First-principles data

formula  case  functional  remark  Ru 3d5/2 binding energy (referenced to the Fermi level, calibrated to one measured line) [eV]  Ru 3d5/2 core-level shift with respect to the substrate line [eV]  initial-state contribution to the substrate-referenced ruthenium 3d5/2 binding-energy shift [eV]  relaxation contribution to the Ru 3d5/2 chemical shift with respect to the substrate peak [eV]
Ru(0001), with a quarter layer of O in hcp hollows (2×2)  surface Ru atom (bonded to H and 9 Ru; 1.2 Å below the adsorbate-free surface's top heavy atom; one of 2 alike) beside intact adsorbed Hf(NEtMe)4, coverage 0.57 per nm²  r2SCAN ΔSCF on r2SCAN+rVV10 geometries  its lab check passed, but had no case like this  279.54  -0.46  -0.42  -0.04